| Compound | Case | Functional | Remark | Result |
|---|---|---|---|---|
| a-InGaO (In:Ga = 2:1) | O atom (bonded to 2 In and 1 Ga; 2.84 Å from the defect) at an O vacancy (charge +2; the missing O was bonded to 3 In and 1 Ga; nearest metals Ga at 2.1 Å, In at 2.4 Å, In at 2.6 Å, Ga at 3.2 Å and In at 3.3 Å) | r²SCAN | such values missed their lab check; a learned potential made the glass | oxygen-17 quadrupolar coupling C_Q 5.13 MHz; quadrupolar asymmetry 0.29 |
| amorphous In-Ga-Zn-O (In:Ga:Zn = 2:1:1) | O atom (bonded to 1 In, 1 Ga and 1 Zn; 2.56 Å from the defect) at interstitial H (charge -1; as H on metal; nearest metals Zn at 1.7 Å, Zn at 1.7 Å, In at 2.5 Å, Ga at 3.0 Å and Zn at 3.2 Å) | r²SCAN | such values missed their lab check; a learned potential made the glass; usually not the lowest form at this charge | oxygen-17 quadrupolar coupling C_Q 5.26 MHz; quadrupolar asymmetry 0.36 |
| a-InGaO (In:Ga = 1:1) | O atom (bonded to 1 In and 2 Ga; 3.79 Å from the defect) at an O vacancy holding one H (charge -1; as H on metal; the missing O was bonded to 1 In and 2 Ga; nearest metals Ga at 1.9 Å, Ga at 2.0 Å, In at 2.2 Å, In at 3.1 Å and Ga at 3.2 Å) | r²SCAN | such values missed their lab check; a learned potential made the glass; it may ionize in a larger cell; metals trap two of the electrons, and in HSE06 such forms are almost never as stable as charge +1 | oxygen-17 quadrupolar coupling C_Q 4.74 MHz; quadrupolar asymmetry 0.78 |
| amorphous-phase InGaZnO₄ | O atom (neighbours Zn at 1.93 Å (which has 4 O), Zn at 1.97 Å (4 O), Zn at 2.10 Å (4 O), In at 2.10 Å (5 O); 2.32 Å from the defect) at an O vacancy holding one H (charge -1; as H on metal; the missing O was bonded to 1 Ga and 3 Zn; nearest metals Zn at 1.8 Å, Zn at 1.9 Å, Zn at 2.0 Å, Ga at 3.0 Å and In at 3.3 Å) | LAK on r2SCAN geometries | such values missed their lab check; a learned potential made the glass; it may ionize in a larger cell; metals trap two of the electrons, and in HSE06 such forms are almost never as stable as charge +1; the sign means little, as η is near 1 | oxygen-17 quadrupolar coupling C_Q -2.34 MHz; quadrupolar asymmetry 0.99 |
| a-InZnO (In:Zn = 1:2) | O atom (bonded to 3 In and 1 Zn; 3.14 Å from the defect) at an O vacancy (charge 0; the missing O was bonded to 4 In; nearest metals In at 1.7 Å, In at 1.8 Å, In at 2.5 Å, Zn at 2.9 Å and In at 2.9 Å) | r²SCAN | such values missed their lab check; a learned potential made the glass; includes a lasting rearrangement of the glass | oxygen-17 quadrupolar coupling C_Q 2.41 MHz; quadrupolar asymmetry 0.67 |
| amorphous In-Ga-Zn oxide (In:Ga:Zn = 3:1:1) | O atom (bonded to 2 In and 1 Ga; 3.35 Å from the defect) at an O vacancy (charge +2; the missing O was bonded to 3 In; nearest metals In at 2.1 Å, In at 2.2 Å, In at 2.3 Å, In at 3.2 Å and In at 3.3 Å) | LAK on r2SCAN geometries | such values missed their lab check; a learned potential made the glass; the sign means little, as η is near 1 | oxygen-17 quadrupolar coupling C_Q -2.24 MHz |
| amorphous In-Ga-Zn oxide (In:Ga:Zn = 2:1:2) | O atom (bonded to 1 In, 1 Ga and 1 Zn; 2.74 Å from the defect) at interstitial H (charge +1; as a hydroxyl; nearest metals Ga at 2.3 Å, Zn at 2.4 Å, Ga at 2.5 Å, Ga at 2.9 Å and In at 3.3 Å) | LAK on r2SCAN geometries | such values missed their lab check; a learned potential made the glass; includes a lasting rearrangement of the glass | oxygen-17 quadrupolar coupling C_Q 4.22 MHz |
| amorphous In-Ga-Zn oxide (In:Ga:Zn = 2:3:1) | O atom (bonded to 1 In, 2 Ga and 1 Zn; 3.49 Å from the defect) at interstitial H (charge +1; as a hydroxyl; nearest metals Ga at 2.4 Å, Ga at 2.5 Å, Ga at 2.8 Å, Ga at 2.8 Å and In at 3.2 Å) | r²SCAN | such values missed their lab check; a learned potential made the glass; the sign means little, as η is near 1 | oxygen-17 quadrupolar coupling C_Q -3.71 MHz; quadrupolar asymmetry 0.98 |
| amorphous-phase Ga₂O₃ | O atom (bonded to 3 Ga at 1.85 to 1.99 Å) (the higher in coupling of 2 such), defect-free, quenched sample 3 | LAK on r2SCAN geometries | such values missed their lab check; a learned potential made the glass | oxygen-17 quadrupolar coupling C_Q 4.45 MHz |
| amorphous Ga-Zn oxide (Ga:Zn = 1:2) | O atom (bonded to 1 Ga and 2 Zn; 3.42 Å from the defect) at interstitial H (charge +1; as a hydroxyl; nearest metals Zn at 2.5 Å, Zn at 2.7 Å, Zn at 2.8 Å, Ga at 2.8 Å and Ga at 3.1 Å) | HSE06 on r2SCAN geometries | such values missed their lab check; a learned potential made the glass; includes a lasting rearrangement of the glass | oxygen-17 quadrupolar coupling C_Q 5.34 MHz |
| amorphous In-Ga-Zn oxide (In:Ga:Zn = 2:2:1) | O atom (bonded to 1 Ga and 2 Zn at 1.85 to 2.00 Å), defect-free, quenched sample 7 | r²SCAN | such values missed their lab check; a learned potential made the glass | oxygen-17 quadrupolar coupling C_Q 3.38 MHz; quadrupolar asymmetry 0.56 |
| a-InGaO (In:Ga = 1:5) | O atom (bonded to 2 Ga; to 3 Ga without the defect; 1.85 Å from the defect) at an O vacancy (charge +2; the missing O was bonded to 3 Ga; nearest metals Ga at 2.1 Å, Ga at 2.6 Å, Ga at 2.7 Å, Ga at 3.1 Å and Ga at 3.4 Å) | LAK on r2SCAN geometries | such values missed their lab check; a learned potential made the glass; includes a lasting rearrangement of the glass | oxygen-17 quadrupolar coupling C_Q -6.64 MHz |
| amorphous In-Ga-Zn-O (In:Ga:Zn = 10:1:1) | O atom (bonded to 4 In; 3.25 Å from the defect) at an O vacancy holding two H (charge 0; as two H on metals; the missing O was bonded to 2 In, 1 Ga and 1 Zn; nearest metals Ga at 2.2 Å, Zn at 2.2 Å, In at 2.2 Å, In at 2.3 Å and In at 3.6 Å) | HSE06 on r2SCAN geometries | such values missed their lab check; a learned potential made the glass | oxygen-17 quadrupolar coupling C_Q -3.40 MHz |
| amorphous In-Ga-Zn-O (In:Ga:Zn = 3:1:2) | O atom (bonded to 2 Ga and 1 Zn at 1.83 to 1.96 Å), defect-free, quenched sample 1 | r²SCAN | such values missed their lab check; a learned potential made the glass | oxygen-17 quadrupolar coupling C_Q 5.35 MHz; quadrupolar asymmetry 0.19 |
| amorphous In-Ga-Zn-O (In:Ga:Zn = 4:2:3) | O atom (bonded to 2 In and 2 Zn; 2.80 Å from the defect) at an O vacancy (charge 0; the missing O was bonded to 1 In, 1 Ga and 1 Zn; nearest metals In at 1.4 Å, Zn at 1.9 Å, Zn at 2.7 Å, Ga at 3.1 Å and In at 3.4 Å) | HSE06 on r2SCAN geometries | such values missed their lab check; a learned potential made the glass | oxygen-17 quadrupolar coupling C_Q 2.52 MHz |
| amorphous In-Ga-Zn-O (In:Ga:Zn = 1:2:1) | O atom (bonded to 1 In and 2 Ga; 3.52 Å from the defect) at interstitial H (charge +1; as a hydroxyl; nearest metals Zn at 2.5 Å, Zn at 2.5 Å, Zn at 2.5 Å, Ga at 3.2 Å and Ga at 3.2 Å) | r²SCAN | such values missed their lab check; a learned potential made the glass | oxygen-17 quadrupolar coupling C_Q 5.79 MHz; quadrupolar asymmetry 0.41 |
| amorphous In-Ga-Zn oxide (In:Ga:Zn = 5:1:6) | O atom (neighbours Ga at 1.87 Å (which has 4 O), Zn at 2.01 Å (4 O), In at 2.09 Å (5 O); 2.37 Å from the defect) at an O vacancy (charge +2; the missing O was bonded to 2 In and 1 Zn; nearest metals Zn at 2.1 Å, In at 2.4 Å, In at 2.4 Å, Zn at 3.0 Å and In at 3.3 Å) | r²SCAN | such values missed their lab check; a learned potential made the glass; includes a lasting rearrangement of the glass | oxygen-17 quadrupolar coupling C_Q 2.46 MHz; quadrupolar asymmetry 0.68 |
| amorphous In-Ga-Zn-O (In:Ga:Zn = 1:1:2) | O atom (bonded to 1 Ga and 2 Zn; 3.84 Å from the defect) at an O vacancy (charge 0; the missing O was bonded to 2 In and 2 Zn; nearest metals Zn at 1.7 Å, In at 1.7 Å, In at 2.3 Å, Zn at 3.0 Å and Ga at 3.5 Å) | r²SCAN | such values missed their lab check; a learned potential made the glass; the structure isn't a minimum in HSE06 | oxygen-17 quadrupolar coupling C_Q 4.35 MHz; quadrupolar asymmetry 0.79 |
| a-GaZnO (Ga:Zn = 5:1) | O atom (bonded to 2 Ga and 1 Zn; 2.36 Å from the defect) at an O vacancy (charge +2; the missing O was bonded to 3 Ga and 1 Zn; nearest metals Ga at 1.9 Å, Zn at 2.4 Å, Ga at 2.4 Å, Ga at 2.5 Å and Ga at 3.2 Å) | HSE06 on r2SCAN geometries | such values missed their lab check; a learned potential made the glass | oxygen-17 quadrupolar coupling C_Q 5.26 MHz |
| a-InGaO (In:Ga = 3:1) | O atom (bonded to 1 In and 2 Ga; 2.63 Å from the defect) at an O vacancy (charge 0; the missing O was bonded to 1 In and 2 Ga; nearest metals Ga at 1.5 Å, In at 1.9 Å, Ga at 2.4 Å, Ga at 2.7 Å and Ga at 3.5 Å) | LAK on r2SCAN geometries | such values missed their lab check; a learned potential made the glass | oxygen-17 quadrupolar coupling C_Q 4.73 MHz |
| amorphous Ga-Zn oxide (Ga:Zn = 2:1) | O atom (bonded to 1 Ga and 2 Zn; 3.08 Å from the defect) at an O vacancy (charge +2; the missing O was bonded to 2 Ga and 1 Zn; nearest metals Zn at 2.6 Å, Ga at 2.9 Å, Ga at 3.0 Å, Ga at 3.1 Å and Ga at 3.2 Å) | r²SCAN | such values missed their lab check; a learned potential made the glass; the sign means little, as η is near 1 | oxygen-17 quadrupolar coupling C_Q 4.79 MHz; quadrupolar asymmetry 0.97 |
| a-InZnO (In:Zn = 2:1) | O atom (bonded to 4 In; 3.76 Å from the defect) at interstitial H (charge -1; as H on metal; nearest metals Zn at 1.6 Å, Zn at 1.7 Å, In at 3.0 Å, Zn at 3.3 Å and In at 3.4 Å) | r²SCAN | such values missed their lab check; a learned potential made the glass; usually not the lowest form at this charge | oxygen-17 quadrupolar coupling C_Q -1.37 MHz; quadrupolar asymmetry 0.67 |
| amorphous In-Ga-Zn-O (In:Ga:Zn = 4:1:1) | O atom (bonded to 2 In and 1 Ga; 3.10 Å from the defect) at interstitial H (charge +1; as a hydroxyl; nearest metals In at 2.6 Å, Zn at 2.6 Å, In at 2.7 Å, In at 2.8 Å and Ga at 3.2 Å) | r²SCAN | such values missed their lab check; a learned potential made the glass | oxygen-17 quadrupolar coupling C_Q 4.79 MHz; quadrupolar asymmetry 0.39 |
| amorphous In-Ga-Zn-O (In:Ga:Zn = 5:1:3) | O atom (bonded to 3 In and 1 Zn; 3.80 Å from the defect) at an O vacancy holding two H (charge +2; as one H on metal and a hydroxyl; the missing O was bonded to 2 In and 1 Zn; nearest metals In at 2.0 Å, In at 2.1 Å, Zn at 2.3 Å, In at 3.2 Å and Zn at 3.3 Å) | HSE06 on r2SCAN geometries | such values missed their lab check; a learned potential made the glass | oxygen-17 quadrupolar coupling C_Q -2.42 MHz |